{"formula": "AlCo₅", "sg": "Amm2, orthorhombic", "case": "no spin", "xc": "r²SCAN", "near-Fermi-level density of states (DOS, window half-width ≈ 0.2 eV) [states/eV per atom]": 1.933}
{"formula": "Hg₂Mg₂Sr", "sg": "I4/mmm, tetragonal", "case": "+0.8% biaxial strain in the (100) plane", "xc": "r²SCAN", "V/N [A^3/atom]": 26.4}
{"formula": "cadmium metatitanate", "sg": "P1̄, triclinic", "case": "on the lattice of CuTiO3", "xc": "PBEsol", "nearest-neighbor distance averaged over all atoms [Å]": 1.892, "mean bond length between the Cd site and its 4 nearest neighbours [Å]": 2.137}
{"formula": "CoSeCl", "sg": "C2/m", "xc": "r2SCAN+rVV10", "remark": "doubtful", "hole effective mass mh* harmonically averaged over directions [m_e]": 2.604}
{"formula": "Al₂BIn₃Sb₆", "sg": "Pmm2, orthorhombic", "xc": "PET-MAD-S 1.6 (machine-learned potential)", "bulk modulus K [GPa]": 50}
{"formula": "Bi₂Fr₉Sb", "sg": "Immm, orthorhombic", "case": "-2.25% biaxial strain in the (010) plane", "xc": "HSE06", "computed smallest direct gap [eV]": 0.467, "elastic strain energy [meV per atom]": 0.978, "average in-plane stress (σxx + σyy)/2 (tensile > 0) [GPa]": -0.126}
{"formula": "NbRh₂Zr₂", "sg": "Immm, orthorhombic", "xc": "PBEsol", "V/N [A^3/atom]": 18.4}
{"formula": "CoPd₃", "sg": "R3̄m, rhombohedral", "xc": "LDA", "net magnetization [Bohr magnetons per atom]": 0.71, "measured": "CoPd3 (phase not stated): saturation moment per atom = 0.85 μB (extrapolated to 0 K and infinite field, magnetic induction)"}
{"formula": "Nb₂PtV", "sg": "P4₂/mmc, tetragonal", "case": "spins alternating (100) planes", "xc": "HSEsol", "remark": "doubtful", "energy relative to the solution obtained from ferromagnetic initial spins [meV per V atom]": 16.19}
{"formula": "Fe₈Zn", "sg": "I4/mmm, tetragonal", "xc": "PET-OMat-S (machine-learned potential)", "elastic stiffness constant C44 [GPa]": 89.92, "Poisson's ratio (Voigt–Reuss–Hill average)": 0.281, "isotropic aggregate VP [km/s]": 4.952, "transverse elastic wave velocity in the polycrystal [km/s]": 2.734, "Debye temperature from elastic constants [K]": 399.5}
{"formula": "HfNaNbO₆Sr", "sg": "P4/nmm, tetragonal", "xc": "TPSSh", "computed energy gap [eV]": 2.01}
{"formula": "N₈Ta₅Zr₃", "sg": "Amm2, orthorhombic", "xc": "r²SCAN", "bulk modulus K [GPa]": 316}
{"formula": "Pb₂Si₁₃Sn", "sg": "P4̄2m, tetragonal", "xc": "GFN1-xTB (tight binding)", "elastic stiffness constant C44 [GPa]": 35.24, "Poisson's ratio (Voigt–Reuss–Hill average)": 0.317, "isotropic aggregate VP [km/s]": 5.454, "transverse elastic wave velocity in the polycrystal [km/s]": 2.824, "Debye temperature from elastic constants [K]": 323.7}
{"formula": "Zr8C4O", "sg": "P-4m2", "case": "+0.5% biaxial strain in the (001) plane", "xc": "WC", "near-Fermi-level density of states (DOS, window half-width ≈ 0.4 eV) [states/eV per atom]": 0.547}
{"formula": "Sc5OsPd4", "sg": "P4/mmm", "xc": "r2SCAN+rVV10", "near-Fermi-level density of states (DOS, window half-width ≈ 0.2 eV) [states/eV per atom]": 0.479}
{"formula": "AlLa₂O₆Sc", "sg": "P6̄m2, hexagonal", "xc": "PBEsol", "V/N [A^3/atom]": 17.4}